Computed values

Task: estimate the GGA-PBEsol result for Ni₃PdCo (010) in Cm (5.1 Å thin film).
Answer: near-Fermi-level density of states (DOS, window half-width ≈ 0.2 eV) 1.580 states/eV per atom, spin polarization P close to the Fermi level -81.28 % and maximum site-projected spin moment 2.042 μB

Q: What does HSE give for Mo₅V₄Ta (101) in P4/mmm (9.0 Å thin film)?
A: The near-Fermi-level density of states (DOS, window half-width ≈ 0.2 eV) is 0.614 states/eV per atom.

Q: What does GGA-PBEsol give for Ga₂Cu₂ScY in P3̄m1?
A: The near-Fermi-level density of states (DOS, window half-width ≈ 0.2 eV) is 0.492 states/eV per atom, the Voigt–Reuss–Hill shear modulus is 61.29 GPa, the Hill Young's modulus EH is 152.1 GPa, the elastic stiffness constant C11 is 212.2 GPa, the elastic stiffness constant C12 is 67.84 GPa and the elastic stiffness constant C13 is 48.74 GPa.

Q: What does rVV10 give for Nb₂PtTe₆ in C2/m?
A: The near-Fermi-level density of states (DOS, window half-width ≈ 0.2 eV) is 0.287 states/eV per atom.

Q: What does r²SCAN give for the (110) surface of Nb3Cu2 in I4/mmm (6.9 Å film)?
A: The near-Fermi-level density of states (DOS, window half-width ≈ 0.2 eV) is 0.842 states/eV per atom.

Q: What does GGA-PBEsol give for a (010) slab of ZrAuInTe₃ (film thickness ~8 Å, plane indexed on the ordered lattice, Hg replacing the outermost In atoms)?
A: The near-Fermi-level density of states (DOS, window half-width ≈ 0.2 eV) is 0.594 states/eV per atom.

Task: estimate the HISS result for the (100) surface of CoGe₂ (cobalt digermanide) in C2/m (14.4 Å thin film).
Answer: near-Fermi-level density of states (DOS, window half-width ≈ 0.2 eV) 0.303 states/eV per atom

Q: What does BEEF-vdW give for In₂Ag₂Au₃ (100) in C2/m (17.7 Å thin film)?
A: The near-Fermi-level density of states (DOS, window half-width ≈ 0.2 eV) is 0.320 states/eV per atom.

Task: estimate the HSEsol result for a (11-20) film of Sc2SnN (about 10 Å thick (on the ordered crystal's own axes), with Al for the outermost Sc).
Answer: near-Fermi-level density of states (DOS, window half-width ≈ 0.2 eV) 0.250 states/eV per atom

Q: What does DFT-LDA give for RhLaSiN (100) in P4/nmm (7.9 Å thin film)?
A: The near-Fermi-level density of states (DOS, window half-width ≈ 0.2 eV) is 0.374 states/eV per atom.

Task: estimate the GAM result for the (11-20) surface of TiNbAlN in P-6m2 (4.5 Å film).
Answer: near-Fermi-level density of states (DOS, window half-width ≈ 0.2 eV) 0.722 states/eV per atom

Q: What does r²SCAN give for the (100) surface of Y2InSn2 in P4/mbm (3.9 Å film) (remark: doubtful)?
A: The near-Fermi-level density of states (DOS, window half-width ≈ 0.2 eV) is 0.809 states/eV per atom.

Task: estimate the HSE result for In₂PtSc (001) in Cmcm (11.4 Å thin film).
Answer: near-Fermi-level density of states (DOS, window half-width ≈ 0.2 eV) 0.443 states/eV per atom

Q: What does mBEEF give for Zn₃HfMg₂ (101) in P4/mmm (12.0 Å thin film)?
A: The near-Fermi-level density of states (DOS, window half-width ≈ 0.2 eV) is 0.498 states/eV per atom.

Task: estimate the r²SCAN result for InPdU in P6̄2m.
Answer: near-Fermi-level density of states (DOS, window half-width ≈ 0.2 eV) 1.110 states/eV per atom, spin polarization P close to the Fermi level 51.69 % and maximum site-projected spin moment 2.478 μB
In the lab, it shows an ordered moment of 1.5 μB (ZrNiAl type, single crystal, for U, square-up +-++- structure below 8.5 K, neutron diffraction).

Task: estimate the DFT-LDA result for TaRh2 in Cmcm.
Answer: near-Fermi-level density of states (DOS, window half-width ≈ 0.2 eV) 0.668 states/eV per atom

Task: estimate the DFT-LDA result for Pt₇V (100) in I4/mmm (5.8 Å thin film).
Answer: near-Fermi-level density of states (DOS, window half-width ≈ 0.2 eV) 1.259 states/eV per atom, spin polarization P close to the Fermi level 18.92 % and maximum site-projected spin moment 1.315 μB

Q: What does HSE give for Ga₆LaCa₂ (101̄0) in P6/mmm (12.7 Å thin film)?
A: The near-Fermi-level density of states (DOS, window half-width ≈ 0.2 eV) is 0.638 states/eV per atom.

Task: estimate the GGA-PBEsol result for the (100) surface of ThAu2Si2 in I4/mmm (8.6 Å film).
Answer: near-Fermi-level density of states (DOS, window half-width ≈ 0.2 eV) 0.503 states/eV per atom

Q: What does v2-sregTM give for Sn₃InAg in C2/m?
A: The near-Fermi-level density of states (DOS, window half-width ≈ 0.2 eV) is 0.478 states/eV per atom.

Q: What does HSE give for a (001) slab of SnAuPd₃ (film thickness ~9 Å, plane indexed on the ordered lattice, Ag replacing the outermost Sn atoms)?
A: The near-Fermi-level density of states (DOS, window half-width ≈ 0.2 eV) is 0.298 states/eV per atom.

Q: What does SOGGA give for the (11-20) surface of InSnSb in P63mc (4.2 Å film) (remark: doubtful)?
A: The near-Fermi-level density of states (DOS, window half-width ≈ 0.2 eV) is 0.448 states/eV per atom.

Q: What does optB88-vdW give for PdSc₂Mg₂ (110) in I4/mmm (4.6 Å thin film) (remark: doubtful)?
A: The near-Fermi-level density of states (DOS, window half-width ≈ 0.2 eV) is 0.989 states/eV per atom.

Q: What does optPBE-vdW give for a (001) film of SrCuSn2 (about 9 Å thick, with Ge for the outermost Sn)?
A: The near-Fermi-level density of states (DOS, window half-width ≈ 0.2 eV) is 0.504 states/eV per atom.

Q: What does SCAN+rVV10 give for a (100) slab of Ni₂Si (dinickel silicide) (approx. thickness 8 Å, Pt instead of the outermost Ni)?
A: The near-Fermi-level density of states (DOS, window half-width ≈ 0.2 eV) is 0.347 states/eV per atom.

Q: What does HSE give for IrFe₇ (100) in I4/mmm (6.0 Å thin film)?
A: The near-Fermi-level density of states (DOS, window half-width ≈ 0.2 eV) is 0.355 states/eV per atom and the maximum site-projected spin moment is 3.317 μB.

Task: estimate the r2SCAN+SOC result for Pd₄InSb₃ in Imm2.
Answer: near-Fermi-level density of states (DOS, window half-width ≈ 0.2 eV) 0.424 states/eV per atom

Q: What does GGA-PBEsol give for Rh₅FeMg₄ (101) in P4/mmm (12.0 Å thin film)?
A: The near-Fermi-level density of states (DOS, window half-width ≈ 0.2 eV) is 0.632 states/eV per atom and the maximum site-projected spin moment is 3.222 μB.

Task: estimate the TASK result for MoHfSi (101̄0) in P6̄2m (6.1 Å thin film).
Answer: near-Fermi-level density of states (DOS, window half-width ≈ 0.2 eV) 0.670 states/eV per atom

Task: estimate the GGA-PBEsol result for NiCoLa₂O₆ (112̄0) in R3̄ (8.1 Å thin film).
Answer: near-Fermi-level density of states (DOS, window half-width ≈ 0.2 eV) 0.570 states/eV per atom and maximum site-projected spin moment 1.804 μB

Q: What does r²SCAN give for the (100) surface of ZrNbSb in Pnma (11.0 Å film)?
A: The near-Fermi-level density of states (DOS, window half-width ≈ 0.2 eV) is 0.666 states/eV per atom.

Q: What does r²SCAN give for the (001) surface of ScNbGe in P4/nmm (7.4 Å film)?
A: The near-Fermi-level density of states (DOS, window half-width ≈ 0.2 eV) is 0.791 states/eV per atom.